We ran rev-vdW-DF2 on the band of the bend of OH bonded to Hf and Si (one mode per cell) at the reacting site after the step Hf-O-H* + GaMe3 → Hf-O-GaMe2* + CH4 (earlier: HfCl4 binds at O-H and loses Cl as HCl, then H2O replaces the grafted group's Cl with OH, releasing HCl (three times)) on alpha-cristobalite SiO2 (101) surface carrying 4.9 × 10¹⁴ single silanols/cm² (A_cell = 1.6 nm²) (remark: such values missed their lab check in r2SCAN+rVV10; the product may have lower forms) and found that its harmonic wavenumber is 961 cm-1.